Calculated properties

[PBEsol+DMFT] Ti2NiP (space group P2_1/m), (0 0 1) surface plane, 12.9 Å film: largest lasting magnetic moment of any d shell in the paramagnetic regime = 0.371 Bohr magnetons, largest instantaneous d-electron local moment = 1.677 Bohr magnetons, quasiparticle mass renormalization = 1.270
[hybrid DFT (HSE06)] NbGa (space group I4_1/amd), (1 1 0) surface plane, 7.7 Å film: calculated band gap = 0.00 eV